DFT results

With GGA-PBEsol, we obtain for Co₂PdNi (R3̄m, rhombohedral) (-1% biaxial strain in the (0001) plane) an electronic density of states near the Fermi level (within about 0.2 eV) of 1.167 states/eV per atom, a spin polarisation near the Fermi level of -63.19 %, a largest atomic spin magnetic moment of 1.738 Bohr magnetons, an energy relative to the unstrained structure of 3.438 meV atom⁻¹ and an average in-plane stress (tensile positive) of -4.951 GPa.
Calculations on B2 NiGa with GGA-PBE yield an electronic density of states near the Fermi level (within about 0.2 eV) of 0.425 states/eV per atom and an average Fermi velocity of 7.355 10⁵ m/s.
With rev-vdW-DF2, we obtain for ZrN (P6₃/mmc, hexagonal) (-1% uniaxial strain along [0001]) an electronic density of states near the Fermi level (within about 0.2 eV) of 0.256 states/eV per atom, an energy relative to the unstrained structure of 1.762 meV atom⁻¹ and a uniaxial stress (tension positive) of -4.920 GPa.
With revPBE, we obtain for Zr2Ti3N5 (I4/mmm) (-1.5% biaxial strain in the (001) plane) an electronic density of states near the Fermi level (within about 0.2 eV) of 0.394 states/eV per atom.